When F trapped at a vacancy of N in ZrN [Fm-3m] (F next to 6 Zr) is calculated with r2SCAN meta-GGA, the F LVM energy (lowest of 3 modes, fixed host) is 28 meV, the second-lowest of the three local vibrational mode energies of F (host atoms fixed) is 28 meV and the vibrational quantum hν of F in a rigid host (stiffest of three modes) is 28 meV.
We ran r2SCAN meta-GGA on an interstitial F atom in Mo<sub>3</sub>Al [Pm-3n, #223] (most stable position, F coordination: 1 Al + 3 Mo) and found that its F LVM energy (lowest of 3 modes, fixed host) is 46 meV, its second-lowest of the three local vibrational mode energies of F (host atoms fixed) is 60 meV and its vibrational quantum hν of F in a rigid host (stiffest of three modes) is 67 meV.
When interstitial F (F<sub>i</sub>) diffusion in dipalladium silicide [P-62m, #189] (at the highest-energy saddle point for 3D diffusion, F coordinated by 1 Si) is calculated with r2SCAN meta-GGA, the ħω of F (softer of two modes perpendicular to the path, fixed host) is 41 meV and the higher vibrational energy ħω of F perpendicular to the migration path (host atoms fixed) is 63 meV.
We ran r2SCAN meta-GGA on F bound to a monovacancy in elemental rhodium [Fm-3m, #225] (F adjacent to 9 Rh) and found that its F LVM energy (lowest of 3 modes, fixed host) is 13 meV, its second-lowest of the three local vibrational mode energies of F (host atoms fixed) is 13 meV and its vibrational quantum hν of F in a rigid host (stiffest of three modes) is 21 meV.
When an interstitial F atom in tantalum heminitride [P-31m, #162] (most stable position, F coordination: 4 Ta + 3 N) is calculated with r2SCAN meta-GGA, the F LVM energy (lowest of 3 modes, fixed host) is 50 meV, the second-lowest of the three local vibrational mode energies of F (host atoms fixed) is 55 meV and the vibrational quantum hν of F in a rigid host (stiffest of three modes) is 81 meV.
When F bound to a monovacancy in cobalt metal [Fm-3m, #225] (FM, F coordinated by 9 Co) is calculated with RPBE, the F LVM energy (lowest of 3 modes, fixed host) is 20 meV, the second-lowest of the three local vibrational mode energies of F (host atoms fixed) is 20 meV and the vibrational quantum hν of F in a rigid host (stiffest of three modes) is 25 meV.
When interstitial F (F<sub>i</sub>) diffusion in titanium trialuminide [I4/mmm, #139] (highest saddle point for diffusion in the (001) plane, F coordinated by 3 Al and 1 Ti) is calculated with r2SCAN meta-GGA, the ħω of F (softer of two modes perpendicular to the path, fixed host) is 36 meV and the higher vibrational energy ħω of F perpendicular to the migration path (host atoms fixed) is 53 meV.
When fluorine trapped by the aluminum vacancy in TiAlN<sub>2</sub> [I4<sub>1</sub>/amd, #141] (F next to 1 Al and 2 Ti and 4 N, one Ti atom moved from its own site to a site of Al) is calculated with r2SCAN meta-GGA, the F LVM energy (lowest of 3 modes, fixed host) is 35 meV, the second-lowest of the three local vibrational mode energies of F (host atoms fixed) is 60 meV and the vibrational quantum hν of F in a rigid host (stiffest of three modes) is 63 meV.
When an interstitial F atom in scandium trialuminide [Pm-3m, #221] (most stable position, F coordination: 3 Al + 1 Sc) is calculated with r2SCAN meta-GGA, the F LVM energy (lowest of 3 modes, fixed host) is 33 meV, the second-lowest of the three local vibrational mode energies of F (host atoms fixed) is 33 meV and the vibrational quantum hν of F in a rigid host (stiffest of three modes) is 37 meV.
We ran r2SCAN meta-GGA on interstitial F in Mo3Si [Pm-3n] (most stable site, F next to 1 Si and 3 Mo) and found that its F LVM energy (lowest of 3 modes, fixed host) is 43 meV, its second-lowest of the three local vibrational mode energies of F (host atoms fixed) is 53 meV and its vibrational quantum hν of F in a rigid host (stiffest of three modes) is 60 meV.
We ran r2SCAN meta-GGA on an interstitial F atom in titanium disilicide [Fddd, #70] (most stable site without zero-point energy, F next to 1 Si and 2 Ti, host Si displaced off the lattice sites) and found that its F LVM energy (lowest of 3 modes, fixed host) is 31 meV, its second-lowest of the three local vibrational mode energies of F (host atoms fixed) is 37 meV and its vibrational quantum hν of F in a rigid host (stiffest of three modes) is 70 meV.
When fluorine trapped by the nickel vacancy in trinickel silicide [Pm-3m, #221] (F adjacent to 1 Si and 2 Ni) is calculated with r2SCAN meta-GGA, the F LVM energy (lowest of 3 modes, fixed host) is 27 meV, the second-lowest of the three local vibrational mode energies of F (host atoms fixed) is 39 meV and the vibrational quantum hν of F in a rigid host (stiffest of three modes) is 43 meV.